Computed values

- Hf2NiZn3 (Pmm2): r²SCAN reflectance (450 nm) 47 %, reflectance (550 nm) 48 %, reflectance (633 nm) 52 %, reflectance (650 nm) 52 %
- Y2CuAl7 (P4mm): r²SCAN reflectance (450 nm) 60 %, reflectance (550 nm) 61 %, reflectance (633 nm) 62 %, reflectance (650 nm) 61 %
- Ba2RhO4 (I4/mmm): r²SCAN reflectance (450 nm) 15 %, reflectance (550 nm) 15 %, reflectance (633 nm) 24 %, reflectance (650 nm) 26 %
- WAlSi (Fdd2): r²SCAN reflectance (450 nm) 43 %, reflectance (550 nm) 48 %, reflectance (633 nm) 49 %, reflectance (650 nm) 49 %
- Mg2Pt3Zn (Cmmm): r²SCAN reflectance (450 nm) 54 %, reflectance (550 nm) 59 %, reflectance (633 nm) 62 %, reflectance (650 nm) 63 %
- Sc6GeSe2S3 (C2/m): r²SCAN reflectance (450 nm) 32 %, reflectance (550 nm) 31 %, reflectance (633 nm) 27 %, reflectance (650 nm) 26 %
- Ca3NiZn (C2/m): r²SCAN reflectance (450 nm) 55 %, reflectance (550 nm) 61 %, reflectance (633 nm) 63 %, reflectance (650 nm) 64 %
- Ta4AlB (P4/mcc): r²SCAN reflectance (450 nm) 51 %, reflectance (550 nm) 55 %, reflectance (633 nm) 55 %, reflectance (650 nm) 55 %
- LaIr2SnSb (P4/nmm): r²SCAN reflectance (450 nm) 41 %, reflectance (550 nm) 47 %, reflectance (633 nm) 47 %, reflectance (650 nm) 49 %
- BaAg2 (P6/mmm): r²SCAN reflectance (450 nm) 52 %, reflectance (550 nm) 58 %, reflectance (633 nm) 59 %, reflectance (650 nm) 59 %
- TiTa2Pd (P4mm): r²SCAN reflectance (450 nm) 53 %, reflectance (550 nm) 61 %, reflectance (633 nm) 62 %, reflectance (650 nm) 62 %
- ScIn (P4/mmm): r²SCAN reflectance (450 nm) 50 %, reflectance (550 nm) 48 %, reflectance (633 nm) 45 %, reflectance (650 nm) 45 %
- Sr2Pd4Zn3Al (P-4m2): r²SCAN reflectance (450 nm) 54 %, reflectance (550 nm) 68 %, reflectance (633 nm) 69 %, reflectance (650 nm) 69 %
- SrCu2 (P6/mmm): r²SCAN reflectance (450 nm) 49 %, reflectance (550 nm) 51 %, reflectance (633 nm) 53 %, reflectance (650 nm) 54 %
- Pd3Ge (Cmcm): r²SCAN reflectance (450 nm) 50 %, reflectance (550 nm) 56 %, reflectance (633 nm) 59 %, reflectance (650 nm) 60 %
- LaNi4Rh (Cmmm): r²SCAN reflectance (450 nm) 58 %, reflectance (550 nm) 61 %, reflectance (633 nm) 63 %, reflectance (650 nm) 63 %
- BiZrS2 (C2/c): r²SCAN reflectance (450 nm) 35 %, reflectance (550 nm) 35 %, reflectance (633 nm) 41 %, reflectance (650 nm) 42 %
- BaLa2MgCo (P4/mmm): r²SCAN reflectance (450 nm) 57 %, reflectance (550 nm) 53 %, reflectance (633 nm) 57 %, reflectance (650 nm) 59 %
- PtRhTe4 (P2/m): r2SCAN+rVV10 reflectance (450 nm) 59 %, reflectance (550 nm) 59 %, reflectance (633 nm) 58 %, reflectance (650 nm) 58 %
- Mg8Pd2Si (C2/m): r²SCAN reflectance (450 nm) 70 %, reflectance (550 nm) 69 %, reflectance (633 nm) 68 %, reflectance (650 nm) 68 %
- NiRuIr2 (P4/mmm): r²SCAN reflectance (450 nm) 72 %, reflectance (550 nm) 76 %, reflectance (633 nm) 76 %, reflectance (650 nm) 76 %
- Ti2Ni9As (P4/mmm): r²SCAN reflectance (450 nm) 62 %, reflectance (550 nm) 61 %, reflectance (633 nm) 62 %, reflectance (650 nm) 63 %
- SrPtGa2Ge (Imm2): r²SCAN reflectance (450 nm) 55 %, reflectance (550 nm) 54 %, reflectance (633 nm) 52 %, reflectance (650 nm) 51 %
- Sc3RuRh2Al3 (P-62m): r²SCAN reflectance (450 nm) 49 %, reflectance (550 nm) 53 %, reflectance (633 nm) 41 %, reflectance (650 nm) 41 %
- TaMoFe (P4/nmm): r²SCAN reflectance (450 nm) 57 %, reflectance (550 nm) 57 %, reflectance (633 nm) 57 %, reflectance (650 nm) 57 %
- HfTa2P (Cmcm): r²SCAN reflectance (450 nm) 49 %, reflectance (550 nm) 49 %, reflectance (633 nm) 53 %, reflectance (650 nm) 53 %
- Ni2Pt3Ag (P-3m1): r²SCAN reflectance (450 nm) 60 %, reflectance (550 nm) 65 %, reflectance (633 nm) 69 %, reflectance (650 nm) 70 %
- Mg2TiSn (P4/mmm): r²SCAN reflectance (450 nm) 50 %, reflectance (550 nm) 50 %, reflectance (633 nm) 52 %, reflectance (650 nm) 53 %
- SmNiSi3 (Cmmm): r²SCAN reflectance (450 nm) 50 %, reflectance (550 nm) 51 %, reflectance (633 nm) 51 %, reflectance (650 nm) 51 %
- CaAgO2 (C2/m): r²SCAN reflectance (450 nm) 28 %, reflectance (550 nm) 35 %, reflectance (633 nm) 44 %, reflectance (650 nm) 44 %
- Mg3CoAl3Ge2 (P-62m): r²SCAN reflectance (450 nm) 64 %, reflectance (550 nm) 63 %, reflectance (633 nm) 58 %, reflectance (650 nm) 58 %
- VMnPtGa (F-43m): r²SCAN reflectance (450 nm) 47 %, reflectance (550 nm) 51 %, reflectance (633 nm) 49 %, reflectance (650 nm) 48 %